Computed values

crystal & space group & system & functional & remark & result \\
\hline
TiGe & F$\bar{4}$3m & - & DFT (PBEsol) & doubtful: the cell is unstable against strain in DFT & elastic stiffness c11 54.76 GPa; elastic stiffness c12 72.11 GPa; elastic stiffness c44 -17.08 GPa \\
Cs2SnI6 & Fm-3m & -3% biaxial strain in the (001) plane, other dimensions held & WC & - & energy difference ΔE with respect to the unstrained lattice 10.05 meV per atom; average in-plane stress (σ$_{xx}$ + σ$_{yy}$)/2 (tensile > 0) -1.505 GPa \\
TiTa2Nb2Ru5 & P4/mmm & +1.5% biaxial strain in the (001) plane & DFT (PBE) & - & electronic density of states near the Fermi level (within about 0.2 eV) 1.025 states/eV per atom; energy difference ΔE with respect to the unstrained lattice 6.021 meV per atom; average in-plane stress (σ$_{xx}$ + σ$_{yy}$)/2 (tensile > 0) 4.084 GPa \\
AlB3N4 & Imm2 & at 4.5 GPa & PET-MAD-S 1.6+D3(BJ) (machine-learned potential) & without LO-TO splitting & highest-frequency Γ mode without LO–TO splitting 1563 cm^-1 \\
ScInN$_{2}$ & P4/mmm & - & PET-OMat-S (machine-learned potential) & - & elastic stiffness c44 120.8 GPa \\
Li$_{4}$NCl & R$\bar{3}$m & (0001) in-plane biaxial strain of -3%, no out-of-plane cell relaxation & WC & doubtful & harmonic average of the effective mass of holes over crystal directions 0.992 m₀ \\
GeSb$_{2}$SeTe$_{3}$ & R3m & - & rev-vdW-DF2 & doubtful: the gap is so narrow that the bands may be inverted & harmonic average of the effective mass of holes over crystal directions 0.099 m₀ \\
Mo$_{4}$SSe$_{7}$ & Pm & under uniaxial strain of +1.2% in the [100] direction & rev-vdW-DF2 & - & calculated E$_{gap}$ 0.80 eV \\